First-principles data

1. pristine W(110), reaction Mo(CO)6 → Mo(CO)5* + CO* at a full inhibitor layer of trichloro(propyl)silane (bound by Si(nPr)Cl3 → SiC3H7* + 3 Cl*; 1.3 per nm²), less one molecule per cell,, cell footprint 1.48 nm², gas pressure set to 10 Pa: transition-state theory on r²SCAN+rVV10 (remark: not checked against measurements; from a constrained structure, not a true saddle; with estimated vibrations) log10 of the backward rate constant (s⁻¹) at 250 °C 12.5, log10 γ (γ = reaction probability per collision) at 250 °C 0.0